First-principles data

When Ge (Fd-3m) with Bi on 0.781% of the Ge sites (3.4×10²⁰ cm⁻³) (periodic array of neutral dopants, at the undoped r2SCAN lattice, no spin-orbit coupling, conduction band edge taken at L) is calculated with LAK on r2SCAN geometries (remark: the same calculation in HSE06 missed its lab check; the sampled k-points may miss some valleys), the EF − E_VBM is 0.976 eV and the blue shift of the absorption edge is 0.212 eV.

We ran rev-vdW-DF2//r2SCAN+rVV10 on AlCl3/diamond(100)-(2×1) with one H on every dimer atom (coverage 0.99 per nm², intact) (remark: not checked against measurements; counts from the monomer, though the vapour can be largely dimers) and found that its adsorption energy, defined as E(adsorbate/surface) − E(surface) − E(free adsorbate) is -0.39 eV.

We ran ωB97M-V//ωB97X-D3(BJ) on WH2F2⁺ → F⁺ + WH2F in the gas phase (remark: not checked against measurements) and found that its ΔE_diss(0 K) is 14.94 eV.

When SiH4 adsorbed on clean Cu(111) (0.88 nm² cell) is calculated with RPBE//r2SCAN+rVV10 (remark: not checked against measurements), the non-dissociative adsorption energy (negative if bound) is 0.44 eV.

When the reaction [C6H5N]H* + Mo(NMe2)4 → [C6H5N]Mo(NMe2)3* + HNMe2 (Mo(NMe2)4 = tetrakis(dimethylamido)molybdenum) at a full inhibitor layer of aniline (bound by aniline → C6H6N* + ½ H2; 2.0 per nm²) on clean W(110) (1.48 nm² cell, gas at 10 Pa) is calculated with transition-state theory on rev-vdW-DF2//r2SCAN+rVV10 (remark: not checked against measurements; with estimated vibrations), the log10 of the rate constant from the adsorbed state in s⁻¹ at 250 °C is -1.4.

When Ga-doped Ge (Fd-3m, 3.12 at.% substitutional Ga, 1.4×10²¹ cm⁻³) (periodic array of neutral dopants, at the undoped r2SCAN lattice, conduction band edge taken at L) is calculated with DFT (r2SCAN) (remark: not checked against measurements), the change in Fermi level penetration into the valence band caused by the spin–orbit interaction (undoped host, rigid-band model, matched hole concentration) is 0.092 eV.

When a Si atom (bonded to 4 O) of intact adsorbed Si(OEt)4 on clean Ru(0001) (coverage 0.99 per nm²) is calculated with r2SCAN ΔSCF on r2SCAN+rVV10 geometries (remark: not checked against measurements), the initial-state part of the Si 2p3/2 shift (relative to Si bonded to 4 O in gaseous Si(OEt)4, after adding the adsorbate-free surface's work function) is 3.00 eV.

When a shorted capacitor of polar (Pca21) Hf0.5Zr0.5O2 (001) between Mo(110) electrodes (8 cation planes thick, ordered alloy, bcc Mo strained to fit the film, abrupt single-domain model, polarization counted from cubic fluorite, with Y in place of all the outermost cations and 1/2 O removed for each outermost cation at its top interface, polarized toward the top interface, planes counted from the interface that the polarization points away from) is calculated with r2SCAN+rVV10 (remark: not checked against measurements), the PDOS of cation plane 1 at the Fermi level is 0.10 per eV per cation, the PDOS of cation plane 2 at the Fermi level is 0.0063 per eV per cation, the PDOS of cation plane 3 at the Fermi level is 0.00036 per eV per cation, the PDOS of cation plane 4 at the Fermi level is 3.8e-05 per eV per cation, the PDOS of cation plane 5 at the Fermi level is 9.2e-05 per eV per cation and the PDOS of cation plane 6 at the Fermi level is 0.0010 per eV per cation.

We ran RPBE on rescaled rev-vdW-DF2 geometries on Ru in place of one Si atom in the top plane of the Si-terminated IrSi(011) surface (axes b < a < c) (remark: the same calculation in rev-vdW-DF2 missed its lab check on pure metals) and found that its substitutional energy of Ru at the Si site (μ_Ru and μ_Si from the pure solids) is 2.75 eV.

We ran PBEsol ΔSCF on r2SCAN+rVV10 geometries on a surface Ga atom (bonded to 4 O, and to O of the adsorbate; 1.1 Å below the adsorbate-free surface's top heavy atom) beside the adsorbed product of the step O-WF5* + H2O → O-WF4(OH)* + HF (earlier: WF6 binds at O-H and loses F as HF) on InGaZnO4 (amorphous, 6.9 surface OH per nm²) (coverage 0.86 per nm²) (remark: its lab check passed, but had no case like this; one small patch, and a learned potential made the glass; the surface is metastable, as it has a lower form; the product may have lower forms) and found that its EB(Ga 2p3/2) − EB(substrate Ga 2p3/2) is 0.60 eV.

When Cl-covered Mo(110) at a coverage of 14.3 Cl atoms/nm², starting from the clean surface (0.84 nm² cell) is calculated with RPBE//r2SCAN+rVV10 (remark: a rebuilt layer, which a real surface needn't reach; r2SCAN+rVV10 missed its lab check on level shifts), the work function Φ is 5.59 eV and the ΔWF vs. unmodified surface is 1.21 eV.

We ran transition-state theory on HSE06-D3(BJ)//r2SCAN+rVV10 on the reaction O-H* + Hf(NMe2)4 → O-Hf(NMe2)3* + HNMe2 (Hf(NMe2)4 = tetrakis(dimethylamido)hafnium) at a full inhibitor layer of 1,3-dimethylimidazol-2-ylidene (bound by IMe + H* → C5H9N2*; 0.7 per nm²) on a-SiO2 with an OH site density of 4.1 sites/nm² (1.45 nm² cell, gas at 10 Pa) (remark: not checked against measurements; from a constrained structure, not a true saddle; one patch of a glass that a learned potential made; the slab has a lower form; with estimated vibrations) and found that its log10 of net reaction events per site per second at 150 °C, disregarding competing reactions is 1.6, its log10 of net reaction events per site per second at 250 °C, disregarding competing reactions is 0.2 and its log10 of net reaction events per site per second at 350 °C, disregarding competing reactions is -0.7.